{"compound": "ScAgZnIn", "space_group": "F-43m", "method": "r2SCAN", "imaginary dielectric function ε_2 (interband only) at 0.5 eV": 6.8, "imaginary dielectric function ε_2 (interband only) at 0.75 eV": 8.3, "imaginary dielectric function ε_2 (interband only) at 1 eV": 11, "imaginary dielectric function ε_2 (interband only) at 1.25 eV": 13, "imaginary dielectric function ε_2 (interband only) at 1.5 eV": 27, "imaginary dielectric function ε_2 (interband only) at 2 eV": 22}
{"compound": "AlPt9Zr2", "space_group": "P4/mmm", "method": "r2SCAN", "imaginary dielectric function ε_2 (interband only) at 3 eV": 24, "imaginary dielectric function ε_2 (interband only) at 5 eV": 9.3}
{"compound": "La4Cu3O4Se4", "space_group": "I-42m", "method": "r2SCAN", "imaginary dielectric function ε_2 (interband only) at 0.5 eV": 1.7, "imaginary dielectric function ε_2 (interband only) at 0.75 eV": 0.12, "imaginary dielectric function ε_2 (interband only) at 1 eV": 0.41, "imaginary dielectric function ε_2 (interband only) at 1.25 eV": 0.54, "imaginary dielectric function ε_2 (interband only) at 1.5 eV": 0.63, "imaginary dielectric function ε_2 (interband only) at 2 eV": 1.7}
{"compound": "Au2Ag2CaBa", "space_group": "P-3m1", "method": "r2SCAN", "imaginary dielectric function ε_2 (interband only) at 0.5 eV": 49, "imaginary dielectric function ε_2 (interband only) at 0.75 eV": 31, "imaginary dielectric function ε_2 (interband only) at 1 eV": 15, "imaginary dielectric function ε_2 (interband only) at 1.25 eV": 13, "imaginary dielectric function ε_2 (interband only) at 1.5 eV": 20, "imaginary dielectric function ε_2 (interband only) at 2 eV": 14}
{"compound": "V4Zr2Si3C3", "space_group": "C2/c", "method": "r2SCAN", "imaginary dielectric function ε_2 (interband only) at 3 eV": 14, "imaginary dielectric function ε_2 (interband only) at 5 eV": 14}
{"compound": "Co3LaGe2", "space_group": "P63/mmc", "method": "r2SCAN", "imaginary dielectric function ε_2 (interband only) at 3 eV": 11, "imaginary dielectric function ε_2 (interband only) at 5 eV": 8.0}
{"compound": "Pd2SrBaAs2", "space_group": "P-3m1", "method": "r2SCAN+rVV10", "imaginary dielectric function ε_2 (interband only) at 0.5 eV": 1.8, "imaginary dielectric function ε_2 (interband only) at 0.75 eV": 8.5, "imaginary dielectric function ε_2 (interband only) at 1 eV": 22, "imaginary dielectric function ε_2 (interband only) at 1.25 eV": 7.3, "imaginary dielectric function ε_2 (interband only) at 1.5 eV": 6.5, "imaginary dielectric function ε_2 (interband only) at 2 eV": 6.0}
{"compound": "Al6AuLa2Si4", "space_group": "R-3m", "method": "r2SCAN", "imaginary dielectric function ε_2 (interband only) at 3 eV": 18, "imaginary dielectric function ε_2 (interband only) at 5 eV": 9.0}